Relaxed structures from a DFT study of an adlayer of Cp on Al-terminated Ni2Al3(10-11)

They can include metastable forms and reference structures, such as a clean host or a free molecule. Learned potentials proposed many of the starting structures, and made any amorphous part.

A slab (Al60C30H30Ni30), relaxed in rev-vdW-DF2 with the first 50 atoms held:
150
Lattice="11.7163 0 0 -5.5533 10.3166 0 0 0 27.5" pbc="T T F"
Al 5.361 1.13 6
Al 1.908 3.193 6
Al -1.546 5.256 6
Al 6.716 7.32 6
Al 3.262 9.383 6
Al 2.685 0.572 6.108
Al 8.154 1.882 6.054
Al -0.769 2.635 6.108
Al 4.7 3.946 6.054
Al 7.493 4.698 6.108
Al 1.246 6.009 6.054
Al 4.039 6.762 6.108
Al -2.208 8.072 6.054
Al 0.585 8.825 6.108
Al 6.055 10.136 6.054
Ni 9.837 0.777 7.418
Ni 6.383 2.841 7.418
Ni 2.929 4.904 7.418
Ni -0.524 6.967 7.418
Ni -3.978 9.031 7.418
Ni 7.162 0.221 7.528
Ni 3.708 2.284 7.528
Ni 0.254 4.348 7.528
Ni -3.2 6.411 7.528
Ni 5.063 8.474 7.528
Al 2.598 0.427 8.839
Al -0.856 2.49 8.839
Al 7.407 4.553 8.839
Al 3.953 6.617 8.839
Al 0.499 8.68 8.839
Al 5.391 1.179 8.892
Al 8.184 1.932 8.946
Al 1.937 3.243 8.892
Al 4.73 3.995 8.946
Al -1.517 5.306 8.892
Al 1.276 6.059 8.946
Al 6.746 7.369 8.892
Al -2.178 8.122 8.946
Al 3.292 9.433 8.892
Al 6.085 10.185 8.946
Ni 7.074 0.074 10.257
Ni 3.62 2.138 10.257
Ni 0.166 4.201 10.257
Ni -3.287 6.264 10.257
Ni 4.975 8.328 10.257
Ni 0.945 1.582 10.366
Ni 9.207 3.645 10.366
Ni 5.753 5.708 10.366
Ni 2.299 7.771 10.366
Ni -1.155 9.835 10.366
Al 8.125 1.786 11.607
Al 6.016 10.057 11.604
Al 5.441 1.234 11.7
Al -0.821 2.528 11.736
Al 4.618 3.852 11.703
Al 7.43 4.574 11.705
Al -1.492 5.37 11.742
Al 1.194 5.943 11.664
Al 3.947 6.614 11.694
Al -2.251 7.985 11.651
Al 2.631 0.481 11.756
Al 1.956 3.308 11.754
Al 6.775 7.411 11.759
Al 0.526 8.748 11.758
Al 3.327 9.45 11.814
Ni 9.107 3.428 13.134
Ni 9.867 0.834 13.203
Ni 0.842 1.436 13.165
Ni 6.366 2.937 13.203
Ni 5.687 5.509 13.182
Ni -0.456 7.08 13.189
Ni 2.195 7.669 13.22
Ni -3.899 9.086 13.173
Ni -1.276 9.669 13.189
Ni 2.982 4.964 13.285
Al 5.222 1.189 14.329
Al 7.904 1.546 14.309
Al 5.956 9.904 14.299
Al -1.427 5.175 14.389
Al 4.056 6.785 14.387
Al 1.789 3.244 14.472
Al 7.513 4.56 14.482
Al 1.145 5.888 14.465
Al 6.619 7.37 14.473
Al -2.259 7.912 14.506
Al -0.873 2.526 14.587
Al 2.567 0.505 14.667
Al 0.562 8.847 14.691
Al 3.368 9.383 14.68
Al 4.621 3.861 14.754
C -2.406 5.67 16.162
C -2.76 7.167 16.323
C 7.442 7.165 16.446
H -2.593 9.364 16.426
C 8.04 4.913 16.48
H -0.591 1.238 16.608
H 1.831 2.162 16.568
C -0.419 2.323 16.622
H 0.298 6.141 16.622
H -0.858 8.528 16.553
C 2.593 0.049 16.712
C 0.969 2.816 16.726
H 3.696 3.064 16.734
C 7.019 5.848 16.712
H 2.411 8.751 16.67
C 4.482 3.839 16.844
H -1.579 5.372 16.821
C 0.218 8.429 16.755
C 3.359 9.31 16.755
H 8.009 3.918 16.925
H 6.916 7.99 16.928
H 5.996 5.607 16.976
H 3.159 5.671 17.134
C 0.619 7.055 17.129
H 4.573 1.028 17.158
H 8.083 1.058 17.216
H -2.309 7.579 17.243
H 4.603 7.506 17.335
H -5.069 9.773 17.357
C 8.763 0.251 17.499
C 3.57 0.804 17.506
C 3.954 5.036 17.525
H 6.106 2.433 17.607
C -1.155 3.065 17.61
C 4.307 8.528 17.556
C -4.13 10.266 17.595
C 0.988 3.802 17.715
H 9.508 2.919 17.834
C 5.514 3.334 17.768
C 0.591 9.225 17.936
H 0.42 10.289 18.049
H 1.883 4.306 18.063
C -0.315 3.968 18.241
C 1.213 7.08 18.373
C 9.562 0.215 18.613
C 3.019 1.151 18.71
C 4.603 5.202 18.724
C 4.676 9.254 18.659
C 1.684 0.607 18.768
C 5.568 4.139 18.876
H 1.621 6.229 18.915
C 1.178 8.419 18.876
H -0.602 4.683 19.012
H 9.681 1.007 19.352
H 4.445 6.019 19.429
H 5.37 8.934 19.437
H 3.499 1.749 19.485
H 0.988 0.734 19.596
H 6.238 4.016 19.727
H 1.586 8.745 19.832

A slab (Al60C30H30Ni30), relaxed in rev-vdW-DF2 with the first 50 atoms held:
150
Lattice="11.7163 0 0 -5.5533 10.3166 0 0 0 27.5" pbc="T T F"
Al 5.361 1.13 6
Al 1.908 3.193 6
Al -1.546 5.256 6
Al 6.716 7.32 6
Al 3.262 9.383 6
Al 2.685 0.572 6.108
Al 8.154 1.882 6.054
Al -0.769 2.635 6.108
Al 4.7 3.946 6.054
Al 7.493 4.698 6.108
Al 1.246 6.009 6.054
Al 4.039 6.762 6.108
Al -2.208 8.072 6.054
Al 0.585 8.825 6.108
Al 6.055 10.136 6.054
Ni 9.837 0.777 7.418
Ni 6.383 2.841 7.418
Ni 2.929 4.904 7.418
Ni -0.524 6.967 7.418
Ni -3.978 9.031 7.418
Ni 7.162 0.221 7.528
Ni 3.708 2.284 7.528
Ni 0.254 4.348 7.528
Ni -3.2 6.411 7.528
Ni 5.063 8.474 7.528
Al 2.598 0.427 8.839
Al -0.856 2.49 8.839
Al 7.407 4.553 8.839
Al 3.953 6.617 8.839
Al 0.499 8.68 8.839
Al 5.391 1.179 8.892
Al 8.184 1.932 8.946
Al 1.937 3.243 8.892
Al 4.73 3.995 8.946
Al -1.517 5.306 8.892
Al 1.276 6.059 8.946
Al 6.746 7.369 8.892
Al -2.178 8.122 8.946
Al 3.292 9.433 8.892
Al 6.085 10.185 8.946
Ni 7.074 0.074 10.257
Ni 3.62 2.138 10.257
Ni 0.166 4.201 10.257
Ni -3.287 6.264 10.257
Ni 4.975 8.328 10.257
Ni 0.945 1.582 10.366
Ni 9.207 3.645 10.366
Ni 5.753 5.708 10.366
Ni 2.299 7.771 10.366
Ni -1.155 9.835 10.366
Al 8.13 1.788 11.635
Al 1.192 5.947 11.629
Al -2.267 7.99 11.639
Al 6.016 10.057 11.624
Al 5.439 1.236 11.684
Al 4.617 3.843 11.678
Al 7.415 4.554 11.674
Al -1.5 5.371 11.749
Al 3.941 6.626 11.689
Al 2.631 0.472 11.752
Al -0.818 2.532 11.754
Al 1.952 3.307 11.754
Al 6.771 7.395 11.802
Al 0.524 8.738 11.756
Al 3.328 9.469 11.803
Ni 5.64 5.529 13.103
Ni 9.872 0.86 13.243
Ni 0.861 1.434 13.181
Ni 6.394 2.917 13.184
Ni 9.126 3.463 13.187
Ni 3.004 4.953 13.247
Ni -0.484 7.061 13.184
Ni 2.196 7.653 13.208
Ni -3.925 9.094 13.191
Ni -1.274 9.638 13.173
Al 5.294 1.141 14.298
Al 1.129 5.807 14.334
Al 7.959 1.62 14.4
Al 7.449 4.641 14.37
Al 4.05 6.749 14.43
Al 5.95 9.931 14.354
Al 1.883 3.214 14.482
Al -1.402 5.173 14.473
Al -2.326 7.878 14.462
Al 2.625 0.484 14.635
Al -0.8 2.537 14.642
Al 6.574 7.391 14.557
Al 3.331 9.374 14.613
Al 4.661 3.839 14.693
Al 0.543 8.789 14.688
C 7.478 5.276 16.291
C 7.457 6.791 16.297
C -2.761 7.17 16.355
H -0.762 7.928 16.397
H -2.035 9.591 16.353
H 2.077 2.198 16.549
H 1.18 6.114 16.541
C 1.25 2.917 16.635
C -2.024 5.889 16.621
H 3.312 6.139 16.583
C 2.911 0.129 16.691
H -0.267 1.289 16.678
C -0.129 2.379 16.703
H 3.596 3.5 16.723
H 6.638 4.72 16.699
C 8.787 4.844 16.654
C 0.251 8.202 16.727
C 3.142 9.532 16.677
H 9.028 3.8 16.843
C 4.458 4.177 16.799
H 2.577 8.584 16.753
H 6.952 0.661 16.857
C 4.139 5.591 17.045
H -1.019 5.84 17.04
H 4.642 1.514 17.086
C 1.053 7.036 17.122
H -2.563 7.927 17.125
C 7.962 0.395 17.157
H 6.895 7.181 17.166
H 5.117 8.734 17.423
H -4.521 9.363 17.366
C 3.713 1.088 17.457
C 4.353 9.505 17.496
C 1.347 3.911 17.636
C -3.742 10.087 17.594
C -0.747 3.082 17.786
C 5.318 3.809 17.93
H 2.241 4.475 17.884
C 0.209 9.011 17.953
H 5.741 2.822 18.108
H -0.361 9.925 18.076
C 8.675 0.983 18.18
H 9.981 2.877 18.174
C 4.789 6.015 18.19
C 0.125 4.025 18.313
C 9.878 0.232 18.395
C 1.488 7.183 18.419
H 4.724 7.009 18.63
C 3.121 1.311 18.673
C 5.506 4.907 18.742
C 1.935 0.495 18.753
H 8.339 1.838 18.77
C 0.955 8.411 18.934
H 2.122 6.49 18.969
H 10.647 0.469 19.129
H -0.095 4.726 19.117
H 3.467 2.003 19.44
H 1.252 0.474 19.602
H 6.122 4.94 19.64
H 1.126 8.801 19.936

A slab (Al60C30H30Ni30), relaxed in rev-vdW-DF2 with the first 50 atoms held:
150
Lattice="11.7163 0 0 -5.5533 10.3166 0 0 0 27.5" pbc="T T F"
Al 5.361 1.13 6
Al 1.908 3.193 6
Al -1.546 5.256 6
Al 6.716 7.32 6
Al 3.262 9.383 6
Al 2.685 0.572 6.108
Al 8.154 1.882 6.054
Al -0.769 2.635 6.108
Al 4.7 3.946 6.054
Al 7.493 4.698 6.108
Al 1.246 6.009 6.054
Al 4.039 6.762 6.108
Al -2.208 8.072 6.054
Al 0.585 8.825 6.108
Al 6.055 10.136 6.054
Ni 9.837 0.777 7.418
Ni 6.383 2.841 7.418
Ni 2.929 4.904 7.418
Ni -0.524 6.967 7.418
Ni -3.978 9.031 7.418
Ni 7.162 0.221 7.528
Ni 3.708 2.284 7.528
Ni 0.254 4.348 7.528
Ni -3.2 6.411 7.528
Ni 5.063 8.474 7.528
Al 2.598 0.427 8.839
Al -0.856 2.49 8.839
Al 7.407 4.553 8.839
Al 3.953 6.617 8.839
Al 0.499 8.68 8.839
Al 5.391 1.179 8.892
Al 8.184 1.932 8.946
Al 1.937 3.243 8.892
Al 4.73 3.995 8.946
Al -1.517 5.306 8.892
Al 1.276 6.059 8.946
Al 6.746 7.369 8.892
Al -2.178 8.122 8.946
Al 3.292 9.433 8.892
Al 6.085 10.185 8.946
Ni 7.074 0.074 10.257
Ni 3.62 2.138 10.257
Ni 0.166 4.201 10.257
Ni -3.287 6.264 10.257
Ni 4.975 8.328 10.257
Ni 0.945 1.582 10.366
Ni 9.207 3.645 10.366
Ni 5.753 5.708 10.366
Ni 2.299 7.771 10.366
Ni -1.155 9.835 10.366
Al 8.124 1.788 11.607
Al 6.014 10.058 11.605
Al 5.44 1.236 11.7
Al -0.821 2.529 11.736
Al 4.617 3.854 11.702
Al 7.43 4.576 11.707
Al -1.492 5.371 11.742
Al 1.194 5.944 11.662
Al 3.948 6.617 11.696
Al -2.252 7.986 11.652
Al 2.631 0.481 11.757
Al 1.955 3.31 11.752
Al 6.775 7.413 11.756
Al 0.526 8.749 11.759
Al 3.326 9.452 11.815
Ni 9.107 3.43 13.135
Ni 9.866 0.836 13.204
Ni 0.843 1.436 13.165
Ni 6.364 2.939 13.203
Ni 5.684 5.513 13.18
Ni -0.458 7.082 13.189
Ni 2.193 7.67 13.221
Ni -3.903 9.087 13.176
Ni -1.277 9.671 13.19
Ni 2.982 4.966 13.281
Al 5.223 1.192 14.329
Al 7.906 1.552 14.311
Al 5.952 9.908 14.303
Al -1.436 5.182 14.392
Al 4.052 6.786 14.394
Al 1.8 3.24 14.468
Al 7.509 4.56 14.483
Al 1.14 5.88 14.456
Al 6.615 7.372 14.465
Al -2.261 7.915 14.506
Al -0.868 2.532 14.587
Al 2.566 0.503 14.671
Al 0.561 8.848 14.693
Al 3.362 9.387 14.681
Al 4.62 3.868 14.756
C -2.423 5.686 16.161
C -2.761 7.185 16.328
H -2.547 9.387 16.442
C 8.012 4.938 16.469
C 7.446 7.199 16.453
H -0.861 8.489 16.533
H -0.593 1.228 16.617
H 1.835 2.155 16.569
C -0.417 2.312 16.62
H 0.334 6.127 16.607
C 2.633 0.07 16.724
C 0.97 2.804 16.728
H 3.684 3.123 16.746
C 7.002 5.892 16.704
H 2.437 8.7 16.683
C 4.464 3.905 16.849
H -1.599 5.377 16.818
C 0.214 8.412 16.753
C 3.329 9.345 16.759
H 7.974 3.955 16.942
H 6.92 8.04 16.903
H 5.972 5.665 16.954
H 4.608 1.094 17.096
H 3.127 5.741 17.059
C 0.635 7.045 17.121
H 7.876 1.027 17.168
H -2.306 7.592 17.249
H 4.713 7.668 17.389
H -5.005 9.786 17.437
C 8.623 0.289 17.471
C 3.618 0.858 17.477
C 3.923 5.125 17.478
C -1.16 3.077 17.588
C 4.338 8.67 17.583
C -4.064 10.287 17.642
H 6.069 2.524 17.696
C 0.986 3.805 17.701
H 9.498 2.946 17.792
C 5.478 3.433 17.81
C 0.55 9.205 17.944
H 1.88 4.317 18.043
H 0.34 10.26 18.068
C -0.321 3.985 18.213
C 1.213 7.072 18.373
C 9.412 0.346 18.591
C 3.096 1.217 18.69
C 4.548 5.331 18.684
C 4.634 9.451 18.671
C 1.773 0.653 18.795
C 5.511 4.276 18.89
H 1.63 6.224 18.914
C 1.144 8.405 18.886
H -0.613 4.716 18.966
H 9.451 1.156 19.319
H 3.585 1.84 19.439
H 4.373 6.168 19.359
H 5.342 9.207 19.464
H 1.097 0.788 19.64
H 6.163 4.182 19.758
H 1.528 8.73 19.851

A slab (Al60C35H35Ni30), relaxed in rev-vdW-DF2 with the first 50 atoms held:
160
Lattice="11.7163 0 0 -5.5533 10.3166 0 0 0 27.5" pbc="T T F"
Al 5.361 1.13 6
Al 1.908 3.193 6
Al -1.546 5.256 6
Al 6.716 7.32 6
Al 3.262 9.383 6
Al 2.685 0.572 6.107
Al 8.154 1.882 6.054
Al -0.769 2.635 6.107
Al 4.7 3.946 6.054
Al 7.493 4.698 6.107
Al 1.246 6.009 6.054
Al 4.039 6.762 6.107
Al -2.208 8.072 6.054
Al 0.585 8.825 6.107
Al 6.055 10.136 6.054
Ni 9.837 0.777 7.418
Ni 6.383 2.841 7.418
Ni 2.929 4.904 7.418
Ni -0.524 6.967 7.418
Ni -3.978 9.031 7.418
Ni 7.162 0.221 7.528
Ni 3.708 2.284 7.528
Ni 0.254 4.348 7.528
Ni -3.2 6.411 7.528
Ni 5.063 8.474 7.528
Al 2.598 0.427 8.839
Al -0.856 2.49 8.839
Al 7.407 4.553 8.839
Al 3.953 6.617 8.839
Al 0.499 8.68 8.839
Al 5.391 1.179 8.892
Al 8.184 1.932 8.946
Al 1.937 3.243 8.892
Al 4.73 3.995 8.946
Al -1.517 5.306 8.892
Al 1.276 6.059 8.946
Al 6.746 7.369 8.892
Al -2.178 8.122 8.946
Al 3.292 9.433 8.892
Al 6.085 10.185 8.946
Ni 7.074 0.074 10.257
Ni 3.62 2.138 10.257
Ni 0.166 4.201 10.257
Ni -3.287 6.264 10.257
Ni 4.975 8.328 10.257
Ni 0.945 1.582 10.366
Ni 9.207 3.645 10.366
Ni 5.753 5.708 10.366
Ni 2.299 7.771 10.366
Ni -1.155 9.835 10.366
Al 8.087 1.799 11.626
Al 4.632 3.883 11.586
Al 3.331 9.523 11.646
Al 2.583 0.407 11.69
Al -0.821 2.514 11.708
Al 7.42 4.566 11.674
Al -1.475 5.399 11.673
Al 1.182 5.908 11.721
Al 6.796 7.453 11.682
Al 0.508 8.698 11.714
Al 6.022 10.038 11.738
Al 5.386 1.217 11.818
Al 3.98 6.661 11.765
Al -2.254 7.995 11.755
Al 1.964 3.269 11.877
Ni 9.123 3.462 13.049
Ni 5.684 5.513 13.1
Ni 9.943 0.837 13.184
Ni 6.44 2.929 13.182
Ni 2.215 7.604 13.151
Ni 0.806 1.469 13.314
Ni 2.891 5.054 13.302
Ni -0.464 7.128 13.277
Ni -3.9 9.143 13.333
Ni -1.238 9.678 13.279
Al 4.482 3.679 14.225
Al 3.498 9.25 14.206
Al -1.374 5.199 14.265
Al 6.719 7.31 14.274
Al 2.741 0.755 14.354
Al 8.022 1.57 14.376
Al 7.621 4.725 14.421
Al 0.79 9.059 14.469
Al -0.919 2.617 14.56
Al 5.317 1.248 14.69
Al 4.174 6.625 14.663
Al 1.736 3.431 14.803
Al 1.161 6.104 14.794
Al -2.369 7.757 14.765
Al 5.992 10.018 14.799
H -0.287 8.416 16.077
H 2.494 7.357 16.167
H 4.98 3.867 16.424
C 8.343 2.03 16.461
H 6.566 3.319 16.486
C 7.637 3.256 16.48
H 3.146 9.421 16.53
H 5.769 0.24 16.563
C 9.731 2.359 16.639
H 3.108 2.537 16.605
C 8.534 4.333 16.597
H 3.237 5.613 16.566
C 1.501 7.183 16.626
C 0.688 8.439 16.608
H 5.655 8.539 16.564
H -2.529 10.252 16.588
H 0.671 1.487 16.668
C -1.87 3.758 16.714
C 4.27 5.99 16.662
C 5.031 1.016 16.847
H 7.909 1.093 16.803
C 5.425 9.593 16.823
C 2.217 3.093 16.919
C 5.122 4.831 16.928
H 8.244 5.351 16.859
C -2.365 7.547 16.862
H 10.476 1.64 16.953
H -0.957 4.282 16.971
H -1.981 8.579 17.012
C 3.718 0.477 17.239
C 1.007 2.346 17.237
H -0.442 6.368 17.197
C 3.99 9.706 17.168
C -1.427 6.637 17.557
H 7.224 8.024 17.555
C -3.572 7.485 17.724
C 4.468 6.832 17.855
C 1.721 6.922 18.045
H 3.997 7.786 18.035
C 0.467 8.791 17.97
C 5.507 1.668 18.07
C 2.428 3.94 18.078
C 5.753 4.975 18.139
C 6.096 9.963 18.087
H 6.504 2.064 18.224
H -4.547 9.966 18.231
H 3.344 4.471 18.3
H -0.235 9.536 18.331
C 0.481 2.814 18.428
H 2.332 6.127 18.437
C 3.438 0.835 18.541
C 3.849 10.125 18.462
H 6.403 4.253 18.627
C -1.974 6.192 18.725
C 5.336 6.224 18.712
C -3.299 6.732 18.836
C 1.123 7.891 18.818
H -0.437 2.483 18.903
C 1.375 3.786 18.955
H 2.905 10.295 18.98
C 5.163 10.275 19.036
H 2.511 0.652 19.08
C 4.553 1.561 19.057
H -1.495 5.52 19.438
H 5.654 6.628 19.671
H 7.746 6.559 19.674
H 1.263 4.294 19.914
H 1.117 7.932 19.907
H 10.925 0.275 20.057
H 4.635 1.954 20.069

A slab (Al60C35H35Ni30), relaxed in rev-vdW-DF2 with the first 50 atoms held:
160
Lattice="11.7163 0 0 -5.5533 10.3166 0 0 0 27.5" pbc="T T F"
Al 5.361 1.13 6
Al 1.908 3.193 6
Al -1.546 5.256 6
Al 6.716 7.32 6
Al 3.262 9.383 6
Al 2.685 0.572 6.107
Al 8.154 1.882 6.054
Al -0.769 2.635 6.107
Al 4.7 3.946 6.054
Al 7.493 4.698 6.107
Al 1.246 6.009 6.054
Al 4.039 6.762 6.107
Al -2.208 8.072 6.054
Al 0.585 8.825 6.107
Al 6.055 10.136 6.054
Ni 9.837 0.777 7.418
Ni 6.383 2.841 7.418
Ni 2.929 4.904 7.418
Ni -0.524 6.967 7.418
Ni -3.978 9.031 7.418
Ni 7.162 0.221 7.528
Ni 3.708 2.284 7.528
Ni 0.254 4.348 7.528
Ni -3.2 6.411 7.528
Ni 5.063 8.474 7.528
Al 2.598 0.427 8.839
Al -0.856 2.49 8.839
Al 7.407 4.553 8.839
Al 3.953 6.617 8.839
Al 0.499 8.68 8.839
Al 5.391 1.179 8.892
Al 8.184 1.932 8.946
Al 1.937 3.243 8.892
Al 4.73 3.995 8.946
Al -1.517 5.306 8.892
Al 1.276 6.059 8.946
Al 6.746 7.369 8.892
Al -2.178 8.122 8.946
Al 3.292 9.433 8.892
Al 6.085 10.185 8.946
Ni 7.074 0.074 10.257
Ni 3.62 2.138 10.257
Ni 0.166 4.201 10.257
Ni -3.287 6.264 10.257
Ni 4.975 8.328 10.257
Ni 0.945 1.582 10.366
Ni 9.207 3.645 10.366
Ni 5.753 5.708 10.366
Ni 2.299 7.771 10.366
Ni -1.155 9.835 10.366
Al 4.638 3.891 11.622
Al -1.456 5.383 11.648
Al 1.248 5.93 11.588
Al -2.242 8.029 11.578
Al 5.413 1.269 11.702
Al 8.11 1.803 11.683
Al -0.848 2.515 11.736
Al 6.833 7.428 11.693
Al 3.336 9.516 11.7
Al 5.993 10.06 11.71
Al 2.617 0.481 11.783
Al 1.936 3.264 11.803
Al 7.432 4.644 11.806
Al 4.006 6.692 11.816
Al 0.579 8.765 11.781
Ni -0.484 7.099 13.12
Ni -1.236 9.652 13.142
Ni 9.053 3.499 13.19
Ni 2.963 4.929 13.2
Ni 2.188 7.522 13.248
Ni 9.92 0.858 13.254
Ni 0.838 1.433 13.283
Ni 6.487 2.903 13.263
Ni 5.595 5.482 13.258
Ni -4.032 9.162 13.279
Al -1.636 5.33 14.236
Al 0.973 5.647 14.246
Al 6.157 7.588 14.19
Al -2.411 7.865 14.245
Al 5.503 0.996 14.325
Al 4.504 3.501 14.319
Al 3.452 9.205 14.314
Al 8.091 1.61 14.546
Al -0.794 2.789 14.517
Al 1.909 3.181 14.617
Al 2.711 0.491 14.667
Al 7.337 4.638 14.841
Al 3.856 6.425 14.848
Al 0.6 8.656 14.767
Al 5.964 10.173 14.854
H 7.834 6.904 15.616
H -1.09 8.087 16.324
H -1.387 10.255 16.257
H 8.955 3.784 16.421
C 7.699 6.091 16.376
H -0.642 1.755 16.485
H 1.729 2.044 16.55
H 2.505 5.445 16.481
H 9.382 1.149 16.571
C 8.405 1.626 16.571
C -0.331 2.809 16.595
H 4.626 3.764 16.641
C 3.17 0.192 16.687
C 1.145 2.974 16.665
C 8.209 3.052 16.691
H 0.29 5.839 16.668
C -0.044 8.108 16.701
H 4.03 8.389 16.693
H -1.798 5.672 16.793
C 3.516 5.772 16.8
H 6.584 9.055 16.842
C 5.78 9.812 16.931
H 5.678 6.822 17.14
H -3.119 8.377 17.056
C -2.78 5.945 17.177
C 0.305 6.773 17.234
C 7.353 1.024 17.33
C 4.306 4.609 17.258
C 4.483 9.188 17.269
C 6.701 6.541 17.367
H 3.793 2.213 17.509
C 7.093 3.275 17.493
C -2.878 9.355 17.465
H 1.701 10.274 17.474
C 3.403 1.225 17.719
C -0.838 3.358 17.818
H 6.733 4.249 17.79
C 6.557 2.019 17.877
C 1.409 3.633 17.904
C 0.016 8.975 17.895
H -0.29 10.012 17.925
C 3.37 6.577 18.026
C -0.116 0.36 18.095
H 2.786 7.482 18.079
H 0.779 0.955 18.23
H 9.849 3.32 18.157
H 2.397 3.869 18.288
H 5.687 1.858 18.505
C -3.053 6.191 18.492
C 4.046 9.655 18.481
C 0.212 3.837 18.591
C 4.568 4.729 18.595
C 7.279 6.582 18.607
C 0.578 6.877 18.567
C -2.928 9.679 18.788
C 3.076 0.727 18.948
C 10.569 0.269 18.988
C 0.408 8.248 18.977
H 3.128 9.37 18.993
C 3.984 5.956 19.073
H 5.134 4.032 19.211
H 0.914 6.084 19.224
H -2.332 6.135 19.309
H 6.773 6.873 19.527
H 0.107 4.255 19.589
H -3.262 9.026 19.593
H 10.494 0.807 19.934
H 3.135 1.266 19.895
H 0.523 8.624 19.995
H 4.031 6.321 20.099

A slab (Al60C35H35Ni30), relaxed in rev-vdW-DF2 with the first 50 atoms held:
160
Lattice="11.7163 0 0 -5.5533 10.3166 0 0 0 27.5" pbc="T T F"
Al 5.361 1.13 6
Al 1.908 3.193 6
Al -1.546 5.256 6
Al 6.716 7.32 6
Al 3.262 9.383 6
Al 2.685 0.572 6.107
Al 8.154 1.882 6.054
Al -0.769 2.635 6.107
Al 4.7 3.946 6.054
Al 7.493 4.698 6.107
Al 1.246 6.009 6.054
Al 4.039 6.762 6.107
Al -2.208 8.072 6.054
Al 0.585 8.825 6.107
Al 6.055 10.136 6.054
Ni 9.837 0.777 7.418
Ni 6.383 2.841 7.418
Ni 2.929 4.904 7.418
Ni -0.524 6.967 7.418
Ni -3.978 9.031 7.418
Ni 7.162 0.221 7.528
Ni 3.708 2.284 7.528
Ni 0.254 4.348 7.528
Ni -3.2 6.411 7.528
Ni 5.063 8.474 7.528
Al 2.598 0.427 8.839
Al -0.856 2.49 8.839
Al 7.407 4.553 8.839
Al 3.953 6.617 8.839
Al 0.499 8.68 8.839
Al 5.391 1.179 8.892
Al 8.184 1.932 8.946
Al 1.937 3.243 8.892
Al 4.73 3.995 8.946
Al -1.517 5.306 8.892
Al 1.276 6.059 8.946
Al 6.746 7.369 8.892
Al -2.178 8.122 8.946
Al 3.292 9.433 8.892
Al 6.085 10.185 8.946
Ni 7.074 0.074 10.257
Ni 3.62 2.138 10.257
Ni 0.166 4.201 10.257
Ni -3.287 6.264 10.257
Ni 4.975 8.328 10.257
Ni 0.945 1.582 10.366
Ni 9.207 3.645 10.366
Ni 5.753 5.708 10.366
Ni 2.299 7.771 10.366
Ni -1.155 9.835 10.366
Al 5.432 1.281 11.626
Al 8.132 1.789 11.625
Al 4.595 3.916 11.595
Al -0.795 2.51 11.748
Al 7.428 4.585 11.658
Al -1.476 5.405 11.67
Al 1.185 5.906 11.729
Al 6.795 7.452 11.693
Al -2.271 8.007 11.726
Al 0.509 8.705 11.718
Al 3.341 9.52 11.65
Al 2.623 0.487 11.811
Al 3.985 6.678 11.797
Al 6.05 10.046 11.763
Al 1.945 3.264 11.908
Ni 6.466 2.972 13.109
Ni 9.127 3.453 13.053
Ni 5.677 5.501 13.132
Ni 9.953 0.817 13.224
Ni 2.204 7.606 13.172
Ni -1.268 9.65 13.198
Ni 2.878 5.038 13.336
Ni -0.473 7.122 13.26
Ni 0.854 1.447 13.435
Ni -3.9 9.156 13.385
Al 5.383 1.187 14.191
Al -1.286 5.143 14.248
Al 3.555 9.193 14.197
Al 4.481 3.64 14.251
Al 6.604 7.373 14.282
Al 8.016 1.576 14.387
Al 7.665 4.786 14.394
Al 0.776 9.087 14.475
Al -0.957 2.575 14.614
Al 2.769 0.647 14.679
Al 4.14 6.557 14.733
Al -2.445 7.626 14.699
Al 1.658 3.442 14.835
Al 1.154 6.139 14.825
Al 5.981 10.031 14.918
H -0.389 8.337 15.951
H 2.425 7.442 16.245
H -1.458 9.919 16.155
H 3.016 9.499 16.337
H 6.388 3.421 16.418
C 8.117 2.037 16.483
C 7.453 3.286 16.455
H 4.672 3.8 16.504
C 0.557 8.495 16.519
C 3.631 0.483 16.621
C 8.381 4.334 16.56
H 3.077 5.701 16.627
H 5.547 1.707 16.669
C 9.51 2.331 16.704
H 2.842 2.606 16.742
C 9.673 3.721 16.733
C 4.14 5.975 16.747
C 1.413 7.273 16.662
H 5.509 8.525 16.68
H 7.629 1.121 16.812
H 0.469 1.405 16.827
H 8.105 5.357 16.826
C -2.492 7.443 16.803
H -2.143 8.485 16.921
H 10.236 1.593 17.017
C 1.902 3.136 16.964
H -1.122 4.227 16.994
C 4.878 4.745 17.022
C 5.241 9.56 16.965
C 3.775 9.69 17.104
C 4.647 1.387 17.186
H -0.542 6.343 17.226
C 0.763 2.306 17.353
H 7.072 7.909 17.434
C -1.545 6.592 17.554
C -3.719 7.385 17.638
H -3.624 9.822 17.688
C 2.763 0.184 17.756
C 0.232 8.914 17.841
C 4.384 6.791 17.95
C 2.05 4.061 18.082
C 1.554 7.103 18.1
H 3.966 7.772 18.135
H -0.503 9.662 18.111
C 5.514 4.832 18.234
H 2.921 4.672 18.266
C 5.711 9.862 18.338
C 3.445 10.088 18.37
C 4.355 1.625 18.508
C 0.225 2.776 18.532
H 2.186 6.374 18.582
H 6.131 4.067 18.703
C -2.112 6.172 18.722
H -4.989 9.787 18.699
H 2.443 10.297 18.739
C 5.183 6.103 18.816
C -3.453 6.679 18.784
C 0.865 8.088 18.777
C 3.173 0.888 18.859
H -0.644 2.375 19.048
C 1.036 3.858 18.99
C 4.653 10.183 19.14
H 4.918 2.262 19.187
H -1.636 5.535 19.469
H 7.578 6.519 19.61
H 2.675 0.916 19.827
H 5.507 6.464 19.79
H 0.906 4.395 19.93
H 0.787 8.187 19.86
H 10.266 0.132 20.196
